Computed values

r²SCAN molecular dynamics predicts that one impact of a neutral 25 eV Ar atom on amorphous SiO2 with 4.1 Si-CH3 per nm² (incident along the normal, on a line that passes 1.54 Å from O 3.2 Å below the top and 1.40 Å from O 5.8 Å below the top, slab at 0 K, depths below the host's highest atom, negative above it) (remark: the total energy wasn't well conserved; one trajectory, not a mean; a learned potential made the glass) has a kinetic energy of the slab (at 1.2 fs) of 0.00 eV, a kinetic energy of the slab (at 7.1 fs) of 0.00 eV, a kinetic energy of the slab (at 13 fs) of 0.00 eV, a kinetic energy of the slab (at 18.9 fs) of 0.01 eV, a kinetic energy of the slab (at 24.8 fs) of 0.01 eV and a kinetic energy of the slab (at 30.7 fs) of 0.01 eV. r²SCAN molecular dynamics gives one impact of a neutral 75 eV Ar atom on Si(100)-(2×1), with one Cl on each dimer atom (incident along the normal, aimed at a point 0.1 Å from the highest Si atom, on a line that passes 0.75 Å from Cl 1.9 Å above the top and 0.10 Å from Si at the top, slab at 0 K, depths below the host's highest atom, negative above it) (remark: one trajectory, not a mean) a kinetic energy of the slab (at 0.7 fs) of 0.00 eV, a kinetic energy of the slab (at 4.1 fs) of 0.00 eV, a kinetic energy of the slab (at 7.5 fs) of 0.01 eV, a kinetic energy of the slab (at 11 fs) of 0.22 eV, a kinetic energy of the slab (at 14.8 fs) of 4.36 eV and a kinetic energy of the slab (at 15.7 fs) of 7.45 eV. r²SCAN molecular dynamics gives one impact of a neutral 25 eV F atom on bare TiN(100) (incident along the normal, aimed at a point 0.1 Å from the highest Ti atom, on a line that passes 0.10 Å from Ti 0.2 Å below the top and 0.10 Å from N 2.2 Å below the top, slab at 0 K, depths below the host's highest atom, negative above it) (remark: one trajectory, not a mean) a kinetic energy of the slab (at 27.9 fs) of 8.30 eV, a kinetic energy of the slab (at 68.9 fs) of 9.12 eV and a kinetic energy of the slab (at 151.7 fs) of 7.81 eV. r²SCAN molecular dynamics predicts that one impact of a neutral 25 eV Ar atom on adsorbate-free amorphous InGaZnO4 (incidence: normal, impact parameters: 1.57 Å (Ga, 1.9 Å deep) and 1.76 Å (O, 2.2 Å deep), slab temperature: 0 K, depth origin: topmost host atom, positive downward) (remark: one trajectory, not a mean; a learned potential made the glass) has a kinetic energy of the slab (at 1.2 fs) of 0.00 eV, a kinetic energy of the slab (at 7.1 fs) of 0.00 eV, a kinetic energy of the slab (at 13 fs) of 0.00 eV, a kinetic energy of the slab (at 19 fs) of 0.02 eV, a kinetic energy of the slab (at 25.1 fs) of 0.14 eV and a kinetic energy of the slab (at 30.3 fs) of 0.82 eV.